DFT results

Formula	Space group	System	Method	Remark	Result
YMoN3	P21/m	holes	HSE06 with spin–orbit coupling	-	(S²σ/τ)_max at room temperature 20 ×10¹⁰ W/(m K² s); (S²σ/τ)_max at T = 600 K 46 ×10¹⁰ W/(m K² s); (S²σ/τ)_max at T = 900 K 61 ×10¹⁰ W/(m K² s)
AuLaBaS3	Cmcm, No. 63	p-type transport	r²SCAN with spin–orbit coupling	-	peak τ-scaled power factor σS²/τ at room temperature under the constraint abs(S) ≥ 100 μV K⁻¹ 4.6 ×10¹⁰ W/(m K² s)
Co3InSnS2	R-3m	electrons	r²SCAN with spin–orbit coupling	The undoped crystal's own electrons and holes change the coefficient by 10 μV/K or more up to 10¹⁹ per cm³ at 300 K, up to 10²⁰ at 600 K and up to 10²¹ at 900 K, and the second set's often at heavier doping and lower temperature too. Those values, of which some even have their sign reversed, hang on the gap, and on giving electrons and holes the same relaxation time. r2SCAN usually makes a gap too narrow. HSE06 gives these bands a gap of 0.62 eV	(S²σ/τ)_max at room temperature 41 ×10¹⁰ W/(m K² s); (S²σ/τ)_max at T = 600 K 63 ×10¹⁰ W/(m K² s); (S²σ/τ)_max at T = 900 K 50 ×10¹⁰ W/(m K² s)
ordered MgTe0.25Se0.75	R3m, No. 160	p-type transport	HSE06 with spin–orbit coupling	-	(S²σ/τ)_max at room temperature 3.7 ×10¹⁰ W/(m K² s); (S²σ/τ)_max at T = 600 K 6.4 ×10¹⁰ W/(m K² s); (S²σ/τ)_max at T = 900 K 8.8 ×10¹⁰ W/(m K² s)